Computed values

Formula, Symmetry, System, Method, Remark, Result
polar Pca2₁ HfO2 containing Er on 6.25% of cation sites together with compensating O-site vacancies on 1.56% of O sites, -, "(001) film, equibiaxial strain -2%, one SQS realization (Hf30Er2O63), lowest unconstrained path found for polarization switching in 32 f.u.", r2SCAN+rVV10, 4f levels left out, transition-state volume per cation 32.69 Å³; calculated band gap (at the transition state) 3.96 eV
"a-Si2N2O with coverages of 1.7 nm⁻² for NH2, 3.4 nm⁻² for OH and 3.4 nm⁻² for NH", -, "etch step (*N)(*O)2Si(NH2) + HF(g) → (*N)(*O)2SiF + NH3(g) (HF replacing NH2), site: Si, initial bonds: O 1.63 Å, O 1.64 Å, N 1.71 Å, N 1.72 Å, bond broken: 1.71 Å, cell area: 1.18 nm²", r2SCAN+rVV10, "one patch of a glass that a learned potential made; one site of one small amorphous model; the surface is metastable, as it has a lower form", Si-F distance at the transition state (a bond that the reaction forms) 2.27 Å; N-H distance at the transition state (a bond that the reaction forms) 1.04 Å; scissile F–H bond length in the transition structure 1.67 Å; scissile Si–N bond length in the transition structure 1.86 Å; lower bound on the magnitude of the TS imaginary frequency 214 cm⁻¹
diffusion of the interstitial C along the coincidence interface of C54 TiSi2(001) with bcc Ta(110), -, "matched at 6:15 surface cells, rotated by 10.7°, Ta strained by 1.6% and 0.2%, with a the shortest axis and c the longest", RPBE, the same calculation in r2SCAN missed its lab check; an idealized interface; the defect probably lies lower away from the interface, "migration energy along [110] 1.72 eV; migration energy barrier for the in-plane direction perpendicular to [110] 1.72 eV; lowest-direction migration energy relative to bulk 0.88 eV; migration barrier in the easiest direction minus the bulk's, plus the segregation energy -2.25 eV"
MgO, Fm-3m, "Rh on Mg's site, in its lowest form at each charge", DD-r2SCAN, not checked against measurements, relaxation volume ΔV_rel of the 0 charge state 4.0 Å³
reaction of the OH⁻ anion with SiF3–Ge(SiH3)3 (model compound for SiGe) that cleaves the Si–Ge linkage in water, -, "microsolvated by 3 extra waters, 1 mol/L etchant, associative route", ωB97M-V/SMD//B3LYP-D4, this method missed its lab check, ΔG of the product complex vs. separated reactants (25 °C) -155.7 kJ/mol
"In-Ga-Zn oxide (amorphous, 3:2:1 metal atomic ratio)", -, "Ga atom (with a share of the trapped electrons; neighbours O at 1.85, 1.90 and 1.95 Å; nearest metal Ga at 2.44 Å; 1.77 Å from the defect) at an O vacancy (charge 0; the missing O was bonded to 2 In and 2 Ga; nearest metals Ga at 1.7 Å, Ga at 1.8 Å, In at 2.0 Å, In at 2.4 Å and In at 3.5 Å)", LAK on r2SCAN geometries, "such values missed their lab check; a learned potential made the glass; includes a lasting rearrangement of the glass; the sign means little, as η is near 1", ⁷¹Ga quadrupolar coupling constant C_Q 19.1 MHz; electric field gradient asymmetry parameter 0.80
Y-doped monoclinic Hf0.5Zr0.5O2 (P21/c) with Y on 12.5% of cation sites and charge-compensating vacancies on 3.12% of O sites, -, "lattice-matched to the polar phase's (111) plane under +2% biaxial strain, own minimum-energy orientation, cation disorder from a single Hf14Zr14Y4O62 SQS", HSE06 on r2SCAN+rVV10 geometries, not checked against measurements; the polar phase is strongly distorted, "highest occupied level relative to that of the polar Pca2_1 film, aligned at the anions -0.18 eV; CBO with respect to the polar Pca21 film, aligned at the anions -0.28 eV"
β-Ga2O3, C2/m, "Li on Ga's site next to Li on Ga's site, charge -1, spin 1/2, on the Ga site with 4 O at a mean 1.84 Å and the Ga site with 4 O at a mean 1.84 Å, about C2 symmetry, nucleus: Li with 4 O at 1.87 to 2.10 Å, part of the defect, 1.91 Å from the atom with the most spin, mean of 2 alike", PBEsol on HSE06 geometries, "the sign means little, as η is near 1", ⁷Li quadrupolar coupling constant CQ -0.23 MHz
GaN(0001) with 3 Cl per 4 outermost Ga atoms, -, "reaction Ga(OiPr)* + Cl* + iPrOH(g) → Ga(OiPr)2* + HCl(g) at a top Ga atom (originally bonded to 3 N and 2 Cl), cell area 1.05 nm²", r2SCAN+rVV10, not checked against measurements; a state may be metastable; the polar slab has an unscreened field, reaction energy for uptake of the ligand 0.78 eV
outward diffusion of O at the Si/Ti-terminated TiSi(210) surface, -, "axes b < c < a, the most weakly bound atom of an adsorbed layer of 5.1 O atoms/nm² (5 per cell), with the others left on the surface, from its most stable site up to 2.15 Å deep to that on the surface", r2SCAN+rVV10 on rescaled rev-vdW-DF2 geometries, not checked against measurements; the saddle leads to a state with a displaced host atom, "Ea (overall, without ZPE) 0.54 eV"
perovskite (BaZrO3)_8 cell with 1 Ba missing and Ta occupying 2 of the Zr positions, -, "stress-free R-3m structure, most stable ordering found, pseudocubic frame with a ≤ b ≤ c", PBEsol, the same calculation in PBEsol on the r2SCAN+rVV10 structure missed its lab check, high-frequency dielectric constant along a 4.97; ε^∞_bb 4.97; high-frequency relative permittivity parallel to the c axis 4.97
polar Pca2₁ HfO2 containing In on 6.25% of cation sites together with compensating O-site vacancies on 1.56% of O sites, -, "ε = 0% (biaxial), (001) film, Hf30In2O63 SQS supercell, uniform P reversal along the tetragonal-mediated path", PBEsol, the same calculation in r2SCAN+rVV10 missed its lab check; real films switch at far lower fields, "intrinsic coercive field for forward switching, from the steepest slope of the energy path 15.4 MV/cm; Ec (intrinsic, max. path slope, backward) 15.0 MV/cm"
a bilayer of GaSe-type GaInTe2 (Te-Ga-In-Te from the bottom) midway between AbbA BaaB and AbbA CbbC stacking, -, "sites lettered from the bottom, anions in capitals", optB86b-vdW, not checked against measurements, change in electrostatic potential from the bottom vacuum to the top vacuum -184.6 mV
atomic Mo adsorbed on Si-terminated Mo3Si(110) precovered with 14.8 Si per nm², -, 1.35 nm² cell, r2SCAN+rVV10//rev-vdW-DF2, the same calculation in rev-vdW-DF2 missed its lab check on clean surfaces; the layer has a lower arrangement that the search missed, "formation energy relative to Mo(s) 0.47 eV; E_ads − E_ads(clean surface), positive if weaker -0.80 eV"
tetragonal IrO2 (iridium dioxide), P4_2/mnm, migration of the magnesium interstitial, r2SCAN, a structure wasn't relaxed in its final electronic state, Bader charge on Mg in the most stable configuration 1.73 e; magnetic moment of the magnesium atom in the minimum-energy configuration 0 μ_B; ΔV_rel (ground state) 9.8 Å³; minimum Mg-O distance in the ground state 1.89 Å; minimum Mg-Ir distance in the ground state 2.42 Å
monoclinic ZrO2, P21/c, "Cl on O's site next to Y on Zr's site, charge +1, spin 1/2, on the O site with 3 Zr at a mean 2.09 Å, about C1 symmetry, nucleus: Zr with 7 O at 2.04 to 2.28 Å, 2.21 Å from the atom with the most spin", r2SCAN on HSE06 geometries, this charge is never the stable one; the isotropic part is numerically unsure by about 3 MHz; the isotropic part lacks core polarization; in a test radical the isotropic part was over 25% off the all-electron value, ⁹¹Zr isotropic hyperfine coupling constant 6.41 MHz